We ran PBEsol on t-HfO2:Nd (P42/nmc) with 12.5% Nd on the cation sublattice and 3.12% charge-compensating V_O on the O sublattice (fully relaxed, single Hf28Nd4O62 SQS) (remark: not checked against measurements; the tetragonal cell is distorted, and is tetragonal only on average) and found that its short lattice constant of the pseudocubic cell is 5.108 Å, its length of the middle pseudocubic axis is 5.117 Å and its max(a_pc, b_pc, c_pc) is 5.160 Å.
We ran r²SCAN on antipolar o-HfO2 (Pbca) containing 3.12% Y and 3.12% Gd on a cation basis plus compensating V_O on 1.56% of the O sublattice (fully relaxed, single Hf30YGdO63 SQS) (remark: not checked against measurements) and found that its short lattice constant of the pseudocubic cell is 5.024 Å, its length of the middle pseudocubic axis is 5.093 Å and its max(a_pc, b_pc, c_pc) is 5.246 Å.
When antipolar o-Hf0.5Zr0.5O2 (Pbca) with 3.12% of cation sites occupied by La and 3.12% by Ta (fully relaxed, single Hf15Zr15LaTaO64 SQS) is calculated with LDA (remark: not checked against measurements), the short lattice constant of the pseudocubic cell is 4.985 Å, the length of the middle pseudocubic axis is 5.031 Å and the max(a_pc, b_pc, c_pc) is 5.202 Å.
When titanium-doped tetragonal-phase Hf0.5Zr0.5O2 (P42/nmc), doping level 6.25% of cation sites (coherent with the (111) plane of the polar phase at -2% biaxial strain, in its own most stable orientation, one SQS supercell (Hf15Zr15Ti2O64)) is calculated with r²SCAN (remark: not checked against measurements; the tetragonal cell is distorted, and is tetragonal only on average), the short lattice constant of the pseudocubic cell is 5.093 Å, the length of the middle pseudocubic axis is 5.115 Å and the max(a_pc, b_pc, c_pc) is 5.276 Å.
When P21/c monoclinic ZrO2 with 12.5% Al and 6.25% Si cation-site substitution and 3.12% compensating O-site vacancies (fully relaxed, single Zr26Al4Si2O62 SQS) is calculated with LDA (remark: not checked against measurements), the short lattice constant of the pseudocubic cell is 5.045 Å, the length of the middle pseudocubic axis is 5.072 Å and the max(a_pc, b_pc, c_pc) is 5.221 Å.
When t-Hf0.5Zr0.5O2:Pb (P42/nmc) with 3.12% Pb on the cation sublattice and 1.56% charge-compensating V_O on the O sublattice (fully relaxed, single Zr16Hf15PbO63 SQS) is calculated with r2SCAN+rVV10 (remark: not checked against measurements), the short lattice constant of the pseudocubic cell is 5.079 Å, the length of the middle pseudocubic axis is 5.080 Å and the max(a_pc, b_pc, c_pc) is 5.202 Å.
We ran HSE06 on the tetragonal polymorph of HfO2 (P42/nmc) with 25% of its cations replaced by Zr so that one cation plane normal to the polar phase's a axis is filled before the adjacent one is started (fully relaxed Hf24Zr8O64 supercell) and found that its short lattice constant of the pseudocubic cell is 5.062 Å, its length of the middle pseudocubic axis is 5.062 Å and its max(a_pc, b_pc, c_pc) is 5.190 Å.
When silicon-doped tetragonal ZrO2 (P42/nmc) at 12.5% cation substitution, dopants stacked in consecutive adjacent cation planes normal to the polar structure's b axis (fully relaxed Zr28Si4O64 supercell) is calculated with HSE06 (remark: not checked against measurements), the short lattice constant of the pseudocubic cell is 4.989 Å, the length of the middle pseudocubic axis is 5.072 Å and the max(a_pc, b_pc, c_pc) is 5.132 Å.